Computed values

When Mn2Pd6B in P4/mmm, no. 123 is calculated with DFT-r2SCAN, the principal component of the electric field gradient at the manganese site is -0.09 ×10²¹ V/m², the quadrupole asymmetry parameter for manganese is 0.00, the magnitude of e²qQ/h at the Mn site is 0.680 MHz, the frequency of the uppermost Mn NQR line is 0.204 MHz, the principal component of the electric field gradient at the boron site is -0.31 ×10²¹ V/m² and the quadrupole asymmetry parameter for boron is 0.00.
We ran r²SCAN+rVV10 on K2HgSiS4 in C2, no. 5 and found that its principal component of the electric field gradient at the silicon site is -2.78 ×10²¹ V/m² and its quadrupole asymmetry parameter for silicon is 0.25.
We ran DFT-r2SCAN on TiRh5 in Cmmm, no. 65 and found that its principal component of the electric field gradient at the titanium site is 1.19 ×10²¹ V/m², its quadrupole asymmetry parameter for titanium is 0.54, its magnitude of e²qQ/h at the Ti site is 7.08 MHz and its frequency of the uppermost Ti NQR line is 1.47 MHz.
When silver hexafluorogermanate in P21/c, no. 14 is calculated with DFT-r2SCAN, the principal component of the electric field gradient at the silver site is -2.68 ×10²¹ V/m², the quadrupole asymmetry parameter for silver is 0.74, the principal component of the electric field gradient at the germanium site is -0.41 ×10²¹ V/m², the quadrupole asymmetry parameter for germanium is 0.85, the magnitude of e²qQ/h at the Ge site is 1.95 MHz and the frequency of the uppermost Ge NQR line is 0.305 MHz.
We ran DFT-r2SCAN on La2YPd4Sn3 in P-4m2 and found that its principal component of the electric field gradient at the lanthanum site is 6.37 ×10²¹ V/m², its quadrupole asymmetry parameter for lanthanum is 0.19, its magnitude of e²qQ/h at the La site is 31.7 MHz, its frequency of the uppermost La NQR line is 6.78 MHz, its principal component of the electric field gradient at the yttrium site is 11.2 ×10²¹ V/m² and its quadrupole asymmetry parameter for yttrium is 0.00.
We ran DFT-r2SCAN on Ti3NiPt2 in Cmmm, no. 65 and found that its principal component of the electric field gradient at the nickel site is -2.36 ×10²¹ V/m², its quadrupole asymmetry parameter for nickel is 0.05, its magnitude of e²qQ/h at the Ni site is 9.23 MHz and its frequency of the uppermost Ni NQR line is 4.61 MHz.
When CaMg2Al9 in R-3m is calculated with DFT-r2SCAN, the principal component of the electric field gradient at the calcium site is 1.30 ×10²¹ V/m², the quadrupole asymmetry parameter for calcium is 0.00, the magnitude of e²qQ/h at the Ca site is 1.28 MHz, the frequency of the uppermost Ca NQR line is 0.274 MHz, the principal component of the electric field gradient at the magnesium site is 0.09 ×10²¹ V/m² and the quadrupole asymmetry parameter for magnesium is 0.00.
We ran DFT-r2SCAN on Sc5Al in Cmmm and found that its principal component of the electric field gradient at the aluminum site is 0.52 ×10²¹ V/m², its quadrupole asymmetry parameter for aluminum is 0.83, its magnitude of e²qQ/h at the Al site is 1.85 MHz and its frequency of the uppermost Al NQR line is 0.503 MHz.
We ran r²SCAN+U on SrCeI4 in C2/c and found that its principal component of the electric field gradient at the strontium site is -1.99 ×10²¹ V/m², its quadrupole asymmetry parameter for strontium is 0.60, its magnitude of e²qQ/h at the Sr site is 14.7 MHz and its frequency of the uppermost Sr NQR line is 2.37 MHz.
We ran r²SCAN+U+rVV10 on Rb3Fe2Cl9 in P-3m1 and found that its principal component of the electric field gradient at the iron site is 2.60 ×10²¹ V/m² and its quadrupole asymmetry parameter for iron is 0.00.
We ran DFT-r2SCAN on Sc3PdGa2AlGe2 in Amm2, no. 38 and found that its principal component of the electric field gradient at the palladium site is 0.63 ×10²¹ V/m², its quadrupole asymmetry parameter for palladium is 0.05, its magnitude of e²qQ/h at the Pd site is 10.0 MHz, its frequency of the uppermost Pd NQR line is 3.00 MHz, its principal component of the electric field gradient at the gallium site is -5.56 ×10²¹ V/m² and its quadrupole asymmetry parameter for gallium is 0.49.
We ran DFT-r2SCAN on Ca8Zn2Al in Immm, no. 71 and found that its principal component of the electric field gradient at the zinc site is 1.63 ×10²¹ V/m², its quadrupole asymmetry parameter for zinc is 0.22, its magnitude of e²qQ/h at the Zn site is 4.82 MHz, its frequency of the uppermost Zn NQR line is 1.43 MHz, its principal component of the electric field gradient at the aluminum site is -0.60 ×10²¹ V/m² and its quadrupole asymmetry parameter for aluminum is 0.43.